We ran r2SCAN+D3(BJ) on C<sub>31</sub>H<sub>19</sub>N<sub>3</sub> [Cc] (biaxially strained by -1% in the (001) plane) and found that its average in-plane stress (tensile positive) is -0.168 GPa.

We ran PBEsol on LaCoGe [P4/nmm] (biaxially strained by -0.75% in the (001) plane) and found that its average in-plane stress (tensile positive) is -1.075 GPa.

We ran r2SCAN on ReSTe [F-43m] (+3% biaxial strain in the (111) plane, other dimensions held) and found that its average in-plane stress (tensile positive) is 4.842 GPa.